{"compound": "F-43m CuI(110) on P-4m2 InGaAs2(112) [zincblende (110)], fit 2", "method": "r2SCAN+rVV10 with HSE06 band edges", "remark": "not checked against measurements", "valence band offset (CuI relative to InGaAs2) [eV]": -0.43, "conduction band offset (CuI relative to InGaAs2) [eV]": 1.57}